Calculated properties

SrCaAg in I4mm, (110) surface, 10.7 Å film
functional: LDA+SOC
calculated electronic band gap: 0.00 eV

LaGa2Al4 in Cmmm, (100) surface, 4.2 Å film
functional: LDA
vacuum work function: 4.19 eV

Mg3PdGa in Pmmn
functional: BEEF-vdW
remark: doubtful: it relaxed to a cell whose proportions differ from the given one's by over 8%
E_form: -0.36 eV/atom

La2Pd3Zn6 in #189, (10-10) surface plane, film thickness 19.8 Å
functional: PBEsol
vacuum work function: 3.66 eV

Ba2Ti5O9 in P4/mmm, neutral Ti vacancy (6-fold site), 32-atom cell
functional: PBEsol
density of electronic states g(E) within roughly 0.4 eV on either side of the Fermi level: 0.331 states/eV per atom

W2Fe3P in #194, neutral Fe antisite on the P site, 36-atom supercell
functional: PBEsol+DMFT
maximum long-time d-shell magnetic moment in the paramagnetic phase: 0.799 Bohr magnetons
maximum equal-time d-shell moment: 1.948 Bohr magnetons

Ba8Sr4O11N in #5
functional: LDA
largest local spin magnetic moment μ_spin: 0.523 Bohr magnetons

IrCuZnGa in #119, (100) surface plane, film thickness 3.8 Å
functional: MACE-MPA-0 (machine-learned potential)
surface energy: 1.17 J m-2

Mn2Cr3AlSe8 in #166, S-for-Se substitution (next to 3 Cr and 1 Mn), sublattice concentration 1/16
functional: HSE12
calculated largest energy gap near the Fermi level: 1.488 eV
calculated energy separation between the highest filled and lowest empty states: 1.488 eV
net spin magnetization integrated over the cell: 38 Bohr magnetons
largest local spin magnetic moment μ_spin: 4.547 Bohr magnetons

Zr2Pd2AlSb in #122
functional: r2SCAN
mean atomic volume: 20.6 Å³/atom

ScAgTe2 in R3m, (11-20) surface, 4.2 Å film
functional: LDA
IP: 5.73 eV

NiAgCu2 in #166, (11-20) surface plane, film thickness 7.9 Å
functional: r2SCAN
remark: doubtful
vacuum work function: 4.21 eV

trilead tetraoxide in #55, B-for-O substitution (4-fold site), sublattice concentration 1/16
functional: HSE06
net spin magnetization integrated over the cell: 1 Bohr magnetons
largest local spin magnetic moment μ_spin: 0.393 Bohr magnetons

Zr4Zn3Al in #123, neutral missing Zn atom (site 1 of 2), 32-atom supercell
functional: r2SCAN
average outward displacement of the defect's nearest neighbors: -0.041 angstrom
greatest distance moved by any host atom: 0.068 angstrom

Pt3CuAl8 in #12, Au-for-Pt substitution (site 2 of 2), sublattice concentration 1/9
functional: r2SCAN
remark: doubtful: it includes the strain energy of another functional's geometry
ΔE_sub: 1.39 eV

InAl4As4Sb in #160
functional: PET-OMAD-S+D3(BJ) (machine-learned potential)
elastic stiffness c44: 26.60 GPa
isotropic Poisson ratio (VRH): 0.298
hardness (Vickers, empirical estimate): 4.527 GPa
longitudinal acoustic velocity (polycrystalline average): 4.870 km s⁻¹
speed of sound (shear waves, polycrystal): 2.613 km s⁻¹
Debye temperature from elastic constants: 299.7 K

Co2PtCu4Al3 in #156, neutral Pt antisite on the Al site (11-fold site), pure-element reservoirs, 30-atom supercell
functional: r2SCAN+rVV10
formation energy: -0.54 eV

Sc3NiAl3Si2, (10-10) surface slab, ≈11-Å-thick layer with the outermost Sc substituted by Y, indices in the ordered crystal's lattice basis
functional: HSE06
vacuum work function: 2.79 eV

BaPdAg2Ga4 in R-3m, (10-10) surface, 3.8 Å film
functional: r2SCAN
surface energy: 0.83 J m-2

Zr3CoAl3Sn2 in #157
functional: LDA
density of electronic states g(E) within roughly 0.4 eV on either side of the Fermi level: 0.601 states/eV per atom
electron spin polarization in an energy window around E_F: -2.09 %
largest local spin magnetic moment μ_spin: 0.613 Bohr magnetons

AlIn4NAs3Sb in #8
functional: PBEsol
E_form: -0.08 eV/atom

CdTe in Pnma, (001) surface, 7.7 Å film
functional: TPSS
remark: doubtful: the cells may differ in a second way, such as a distortion that only some of them made, so their differences needn't come from the stated change
E_vac − E_CBM: 3.91 eV
experiment: CdTe (zinc blende, F-43m): electron affinity = 4.28 eV (300 K)

ordered Mg0.25Cd0.75Se in #215
functional: LDA
conduction-band effective mass: 0.09 m₀

Bi2In2Sb2Te9 in C2/m, sheet, 1 layer
functional: LDA
E_vac − E_CBM: 4.96 eV